When KSbP$_2$O$_8$ in R$\bar{3}$ (temperature: 300, mass of: K, mass: 7.0) is calculated with Boltzmann equation in r²SCAN, with K's mass set to 7, the average lattice thermal conductivity at 300 K (BTE, r2SCAN) with the atomic mass of one element changed is 3.21 W m-1 K-1, the phonon thermal conductivity κ$_{ph}$ in the highest-κ direction at 300 K, from the Boltzmann equation with r2SCAN and a modified mass for one element is 4.34 W m-1 K-1, the smallest principal component of the lattice thermal conductivity tensor at 300 K from the Boltzmann transport equation with r²SCAN and a modified mass for one element is 0.96 W m-1 K-1, the ratio of κ$_{ph}$ along the most conductive direction to that along the least conductive at 300 K with one element assigned a different mass (Boltzmann transport, r²SCAN meta-GGA) is 4.54, the κ$_{lat}$ (avg., isotopically pure, 300 K, r2SCAN-BTE, mass of one element modified) is 3.22 W m-1 K-1 and the mean relative phonon linewidth at 300 K (BTE, r2SCAN, one element's mass changed) is 4.5 %.
When SrAl2S4 in I422 (temperature: 300, mass of: Sr, mass: 137.3) is calculated with Boltzmann equation in r²SCAN, with Sr's mass set to 137.3, the average lattice thermal conductivity at 300 K (BTE, r2SCAN) with the atomic mass of one element changed is 3.64 W m-1 K-1, the phonon thermal conductivity κ$_{ph}$ in the highest-κ direction at 300 K, from the Boltzmann equation with r2SCAN and a modified mass for one element is 7.56 W m-1 K-1, the smallest principal component of the lattice thermal conductivity tensor at 300 K from the Boltzmann transport equation with r²SCAN and a modified mass for one element is 1.68 W m-1 K-1, the ratio of κ$_{ph}$ along the most conductive direction to that along the least conductive at 300 K with one element assigned a different mass (Boltzmann transport, r²SCAN meta-GGA) is 4.51, the κ$_{lat}$ (avg., isotopically pure, 300 K, r2SCAN-BTE, mass of one element modified) is 3.67 W m-1 K-1 and the mean relative phonon linewidth at 300 K (BTE, r2SCAN, one element's mass changed) is 2.0 %.